Simulation summary

At the optB88-vdW//r2SCAN+rVV10 level, the reaction HfCl4 → HfCl3* + Cl* at a full inhibitor layer of 3-hexyne (bound by hexyne + H* → C6H11*; 2.8 per nm²) on Cu2O(100) with 5.6 bridging OH/nm² (model of native copper oxide) (1.43 nm² cell) (remark: not checked against measurements; in the adsorbed product the ligand only bridges to the surface) shows an energy of the adsorbed products relative to the separated reactants of -1.31 eV.

At the transition-state theory on ωB97M-V//r2SCAN+rVV10 level, H2O adsorbed on a full inhibitor layer of 1-hexyne (bound by BuCCH + OH* → C6H9* + H2O; 5.0 per nm²) on amorphous HfO2 with 6.7×10¹⁴ OH/cm² (1.19 nm² cell, gas at 10 Pa) (remark: r2SCAN+rVV10 missed its lab check on layers' densities and losses; one patch of a glass that a learned potential made; the reference surface relaxed to a lower form) shows a common logarithm of the fraction of sites occupied by the intact molecule at equilibrium at 250 °C, disregarding reactions of -4.1.

According to rev-vdW-DF2//r2SCAN+rVV10, the reaction Ge-H* + Ru(tmm)(CO)3 → Ge-Ru(CO)3(tmm·H)* (Ru(tmm)(CO)3 = tricarbonyl(trimethylenemethane)ruthenium) on Si0.5Ge0.5(100)-(2×1) slab with one H adsorbed on each atom of the surface dimers (1.22 nm² cell) (remark: r2SCAN+rVV10 missed its lab check on barriers; a higher saddle may lie on the way; an unconfirmed saddle; one random arrangement of the alloy) has a transition-state energy relative to the adsorbed state of 1.38 eV and an energy of the transition state with respect to the separated reactants of 1.00 eV.

At the transition-state theory on rev-vdW-DF2//r2SCAN+rVV10 level, the reaction Ru(EtCp)2 → C14H17Ru* + H* (by C-H scission, and then H2O leaves to the gas; Ru(EtCp)2 = bis(ethylcyclopentadienyl)ruthenium) at a full inhibitor layer of (dimethylamino)trimethylsilane (bound by SiMe3(NMe2) + H* → SiC3H9* + C2H7N; 2.7 per nm²) on Mo native oxide, modeled as a-MoO3 with 4.1 OH/nm² (1.46 nm² cell, gas at 10 Pa) (remark: not checked against measurements; one patch of a glass that a learned potential made; with estimated vibrations) shows an E_a,des of the gaseous product at 250 °C (Arrhenius) of 0.71 eV and a log10 k_des (k_des in s⁻¹) for the gaseous product at 250 °C of 5.8.

At the transition-state theory on rev-vdW-DF2//r2SCAN+rVV10 level, tetrakis(dimethylamido)hafnium adsorbed on a full inhibitor layer of 3-hexyne (bound by hexyne → C6H9* + ½ H2; 3.2 per nm²) on pristine cubic TaN(100), distorted (1.54 nm² cell) (remark: not checked against measurements; its electronic state is in doubt; the ideal slab's distortion is peculiar to this cell; with estimated vibrations) shows a log10(k_des/s⁻¹) for molecular desorption at 150 °C of 12.2.

At the transition-state theory on optB88-vdW//r2SCAN+rVV10 (no better than guessing on published processes) level, the initial uptake of MoO2Cl2 with no inhibitor on W(110), with half a layer of O in threefold hollows (2×1) versus amorphous HfO2 with 6.7 OH per nm² (precursor at 10 Pa) (remark: r2SCAN+rVV10 missed its lab check on sticking probabilities; first steps on ideal surfaces, not a film's selectivity; one patch of a glass that a learned potential made; the limits are for a further step that takes 1 s or no time; this approach missed its lab check on selectivity) shows a lower bound on log10 of the O/W-to-HfO2 uptake rate ratio (400 °C) of -1.2, a lower bound on log10 of the O/W-to-HfO2 uptake rate ratio (550 °C) of -4.1, an upper limit of log10 of the uptake rate on O-precovered W divided by that on HfO2 at 400 °C of 0.0 and an upper limit of log10 of the uptake rate on O-precovered W divided by that on HfO2 at 550 °C of 0.1.

According to optB88-vdW//r2SCAN+rVV10, H2O adsorbed on a full inhibitor layer of butanoic acid (bound by nPrCOOH + NH2* → C4H7O2* + NH3; 4.3 per nm²) on NH2/NH-terminated amorphous Si3N4 (4.3 NH2/nm², 4.3 NH/nm²) (1.16 nm² cell) (remark: r2SCAN+rVV10 missed its lab check on layers' densities and losses; one patch of a glass that a learned potential made; the slab has a lower form) has a ΔE_ads for the molecularly adsorbed state (negative = stable) of -0.63 eV.

According to transition-state theory on r2SCAN+rVV10, MoCl5 adsorbed on a full inhibitor layer of trimethoxy(propyl)silane (bound by Si(nPr)(OMe)3 + H* → SiC5H13O2* + CH4O; 2.3 per nm²), less one molecule per cell, on monoclinic ZrO2(-111), hydroxylated (4.5 bridging OH per nm²) (1.33 nm² cell) (remark: not checked against measurements; with estimated vibrations) has an activation energy for molecular desorption from the Arrhenius equation at 400 °C of 1.49 eV, a log10 of the frequency factor for molecular desorption in s⁻¹ at 400 °C of 17.8, a log10(k_des/s⁻¹) for molecular desorption at 250 °C of 3.4, a log10(k_des/s⁻¹) for molecular desorption at 400 °C of 6.6 and a log10(k_des/s⁻¹) for molecular desorption at 550 °C of 8.6.

At the ωB97M-V//r2SCAN+rVV10 level, the reaction Mo(CO)6 → Mo(CO)5* + CO on H/Ge(100)-(2×1) at one H per dimer atom (1.28 nm² cell) (remark: not checked against measurements) shows an energy of the adsorbed products relative to the separated reactants of 0.19 eV, a ΔE_rxn (separated reactants → separated products) of 0.26 eV and a by-product desorption energy of 0.07 eV.

According to transition-state theory on r2SCAN+rVV10, the reaction [C3H4F3S]* + Ru(EtCp)2 → EtCp* + [C3H4F3S]Ru(EtCp) (Ru(EtCp)2 = bis(ethylcyclopentadienyl)ruthenium) at a full inhibitor layer of CF3C2H4SH (bound by CF3C2H4SH → C3H4SF3* + ½ H2; 5.6 per nm²) on bare TiN(100) (1.78 nm² cell, gas at 10 Pa) (remark: not checked against measurements; from a constrained structure, not a true saddle; with estimated vibrations) has a log10 of the prefactor of the reaction from the adsorbed state in s⁻¹ at 250 °C of 13.5 and a base-10 logarithm of the unimolecular rate constant from the adsorbed state in s⁻¹ at 250 °C of -104.0.

According to rev-vdW-DF2//r2SCAN+rVV10, the reaction SiMe2(tBu)(NMe2) → SiMe2(tBu)* + NMe2* (SiMe2(tBu)(NMe2) = (tert-butyl)(dimethylamino)dimethylsilane) on bare W(110) (1.13 nm² cell) (remark: r2SCAN+rVV10 missed its lab check on barriers) has a transition-state energy relative to the adsorbed state of 0.83 eV and an energy of the transition state with respect to the separated reactants of -0.12 eV.

According to optB88-vdW//r2SCAN+rVV10, the reaction Si-H* + Hf(NEtMe)4 → Si-Hf(NEtMe)3* + HNEtMe (Hf(NEtMe)4 = tetrakis(ethylmethylamido)hafnium) on Si(100)-(2×1), with one OH and one H on each dimer, and every OH on the same side of the row (1.18 nm² cell) (remark: r2SCAN+rVV10 missed its lab check on barriers; crowded by its periodic images) has a transition-state energy relative to the adsorbed state of 1.07 eV and an energy of the transition state with respect to the separated reactants of -0.43 eV.

According to r2SCAN+rVV10, the reaction O-H* + Hf(NMe2)4 → O-Hf(NMe2)3* + HNMe2 (Hf(NMe2)4 = tetrakis(dimethylamido)hafnium) at a full inhibitor layer of butylphosphonic acid (bound by BuPO3H2 + OH* → PC4H10O3* + H2O; 1.4 per nm²) on amorphous WO3 slab with a surface OH density of 4.1 per nm², modeling the native oxide on tungsten (1.46 nm² cell) (remark: not checked against measurements; a higher saddle may lie on the way; an unconfirmed saddle; may be too low, as electrons probably enter the slab's coarsely sampled conduction band; one patch of a glass that a learned potential made) has an energy of the transition state with respect to the separated reactants of -0.79 eV and an increase in TS energy caused by the inhibitor, relative to the uninhibited surface, each at its best site of 0.61 eV.

At the transition-state theory on rev-vdW-DF2//r2SCAN+rVV10 level, Mo(CO)6 adsorbed on a full inhibitor layer of diethyl sulfide (bound by Et2S → C2H5S* + C2H5*; 2.6 per nm²) on clean Mo(110) (1.54 nm² cell) (remark: not checked against measurements; with estimated vibrations) shows an activation energy for molecular desorption from the Arrhenius equation at 250 °C of 0.38 eV, a log10(k_des/s⁻¹) for molecular desorption at 150 °C of 11.9 and a log10(k_des/s⁻¹) for molecular desorption at 250 °C of 12.8.

According to transition-state theory on r2SCAN+rVV10, bis(ethylcyclopentadienyl)ruthenium adsorbed on a full inhibitor layer of p-toluidine (bound by toluidine → C7H8N* + ½ H2; 4.0 per nm²), less one molecule per cell, on clean Cu(111) (1.48 nm² cell) (remark: not checked against measurements; with estimated vibrations) has an activation energy for molecular desorption from the Arrhenius equation at 250 °C of 0.71 eV, a log10 of the frequency factor for molecular desorption in s⁻¹ at 250 °C of 18.2, a log10(k_des/s⁻¹) for molecular desorption at 150 °C of 9.8, a log10(k_des/s⁻¹) for molecular desorption at 250 °C of 11.4 and a log10(k_des/s⁻¹) for molecular desorption at 350 °C of 12.5.

At the transition-state theory on rev-vdW-DF2//r2SCAN+rVV10 level, the reaction O-H* + Ru(EtCp)2 → O-Ru(EtCp)* + EtCpH (Ru(EtCp)2 = bis(ethylcyclopentadienyl)ruthenium) at a full inhibitor layer of acetic acid (bound by AcOH + OH* → C2H3O2* + H2O; 3.4 per nm²), less one molecule per cell, on amorphous SiO2 with 4.1×10¹⁴ OH/cm² (1.45 nm² cell, gas at 10 Pa) (remark: not checked against measurements; one patch of a glass that a learned potential made; the slab has a lower form; with estimated vibrations) shows a log10 k_des (k_des in s⁻¹) for the gaseous product at 250 °C of 9.8.

According to transition-state theory on HSE06-D3(BJ)//r2SCAN+rVV10, (1,3-cyclohexadiene)(p-cymene)ruthenium adsorbed on amorphous Ta2O5 with 4.7×10¹⁴ OH/cm² (1.27 nm² cell, gas at 10 Pa) (remark: not checked against measurements; one patch of a glass that a learned potential made; the slab has a lower form) has a common logarithm of the fraction of sites occupied by the intact molecule at equilibrium at 250 °C, disregarding reactions of -0.1.

At the optB88-vdW//r2SCAN+rVV10 level, the reaction [C2H3O2]* + Hf(NMe2)4 → NMe2* + [C2H3O2]Hf(NMe2)3* (Hf(NMe2)4 = tetrakis(dimethylamido)hafnium) at a full inhibitor layer of acetic acid (bound by AcOH → C2H3O2* + ½ H2; 7.2 per nm²), less one molecule per cell, on clean Pt(111) (1.67 nm² cell) (remark: not checked against measurements; from a constrained structure, not a true saddle) shows an energy of the transition state with respect to the separated reactants of 2.22 eV and a transition-state energy relative to the adsorbed state of 3.76 eV.

At the transition-state theory on r2SCAN+rVV10 level, bis(ethylcyclopentadienyl)ruthenium adsorbed on a full inhibitor layer of acetic acid (bound by AcOH + OH* → C2H3O2* + H2O; 3.8 per nm²), less one molecule per cell, on disordered RuO2 layer on Ru(0001), with 3.8 OH per nm² (a model of ruthenium's native oxide) (1.57 nm² cell, gas at 10 Pa) (remark: not checked against measurements; a better pose may have been missed; one patch of a glass that a learned potential made; the reference layer relaxed to a lower form; with estimated vibrations) shows a common logarithm of the fraction of sites occupied by the intact molecule at equilibrium at 250 °C, disregarding reactions of -5.6.

According to transition-state theory on r2SCAN+rVV10, the reaction O-H* + MoO2Cl2 → O-MoO2Cl* + HCl at a full inhibitor layer of aniline (bound by aniline + OH* → C6H6N* + H2O; 3.6 per nm²), less one molecule per cell, on wurtzite CoO(0001) with 5.7 bridging OH per nm² (a model of cobalt's native oxide) (1.40 nm² cell, gas at 10 Pa) (remark: not checked against measurements; the reference layer relaxed to a lower form; with estimated vibrations) has a log10 of the prefactor of the reaction from the adsorbed state in s⁻¹ at 400 °C of 12.4 and a base-10 logarithm of the unimolecular rate constant from the adsorbed state in s⁻¹ at 400 °C of 2.5.

According to r2SCAN+rVV10, (2,4-dimethylpentadienyl)(ethylcyclopentadienyl)ruthenium adsorbed on a full inhibitor layer of ethanol (bound by EtOH → C2H5O* + ½ H2; 5.7 per nm²), less one molecule per cell, on clean Ru(0001) (1.57 nm² cell) (remark: not checked against measurements) has a ΔE_ads for the molecularly adsorbed state (negative = stable) of -0.64 eV.

According to rev-vdW-DF2//r2SCAN+rVV10, MoO2Cl2 adsorbed on a full inhibitor layer of butylphosphonic acid (bound by BuPO3H2 → PC4H10O3* + H*; 3.8 per nm²), less one molecule per cell, on clean C54-TiSi2(001) (1.57 nm² cell) (remark: not checked against measurements; includes a rearrangement of the surface; the slab has a lower form) has a ΔE_ads for the molecularly adsorbed state (negative = stable) of -1.33 eV.

At the ωB97M-V//r2SCAN+rVV10 level, the reaction [C8H11O2Si]* + Mo(CO)6 → [C8H11O2Si]Mo(CO)5* + CO at a full inhibitor layer of trimethoxy(phenyl)silane (bound by SiPh(OMe)3 + H* → SiC8H11O2* + CH4O; 1.8 per nm²), less one molecule per cell, on amorphous Al2O3 with 7.2×10¹⁴ OH/cm² (1.11 nm² cell) (remark: not checked against measurements; one patch of a glass that a learned potential made; the slab has a lower form) shows an energy of the transition state with respect to the separated reactants of 0.55 eV, a transition-state energy relative to the adsorbed state of 1.41 eV, an energy of the adsorbed products relative to the separated reactants of -0.10 eV and a ΔE_rxn (separated reactants → separated products) of 0.10 eV.

At the RPBE//r2SCAN+rVV10 level, tricarbonyl(2,3-dimethylbutadiene)ruthenium adsorbed on clean TiC (100) facet (1.21 nm² cell) (remark: not checked against measurements) shows a ΔE_ads for the molecularly adsorbed state (negative = stable) of 0.55 eV.